Formula; Symmetry; System; Theory; Lattice strain Δd/d0 of the (0001) planes [%]
HfSiC₂; R3m; under biaxial strain of +0.75% in the (0001) plane; PBE; -0.393